Computed values

When the etch step (*Si)2Si(OH)2 + HF(g) → (*Si)SiF(OH)2 + *SiH (HF breaking the Si-Si back bond; once the site has reacted with 1 H2O) on Si(111) with one H bonded to every outermost Si atom (1.15 nm² cell) is calculated with transition-state theory on ωB97M-V//r²SCAN+rVV10 (remark: r2SCAN+rVV10 missed its lab check on barriers), the log10 of the rate in s⁻¹ at which a free site reacts over the barrier with the gas at 1 Torr, 25 °C is -17.5, the log10 of the rate in s⁻¹ at which a free site reacts over the barrier with the gas at 1 Torr, 250 °C is -9.0, the log10 of the rate in s⁻¹ at which a free site reacts over the barrier with the gas at 1 Torr, 600 °C is -4.3, the log10 of the kinetic constant in s⁻¹ for the adsorbed molecule passing over the barrier at 25 °C is -14.4, the log10 of the kinetic constant in s⁻¹ for the adsorbed molecule passing over the barrier at 250 °C is -2.9 and the log10 of the kinetic constant in s⁻¹ for the adsorbed molecule passing over the barrier at 600 °C is 3.3.
When the etch step (*O)SiF3 + HF(g) → *OH + SiF4(g) (HF breaking the last Si-O back bond) on (101) surface of α-cristobalite SiO2 with a single-silanol density of 4.9 nm⁻² (1.63 nm² cell) is calculated with transition-state theory on RPBE//r²SCAN+rVV10 (remark: r2SCAN+rVV10 missed its lab check on barriers), the log base 10 of the number of barrier crossings per second per open site from the gas at 25 °C and 1 Torr is -13.7, the log base 10 of the number of barrier crossings per second per open site from the gas at 250 °C and 1 Torr is -6.9, the log base 10 of the number of barrier crossings per second per open site from the gas at 600 °C and 1 Torr is -3.2, the log base 10 of the per-second reaction rate constant of the adsorbed species at 25 °C is -7.5 and the log base 10 of the per-second reaction rate constant of the adsorbed species at 250 °C is 0.9.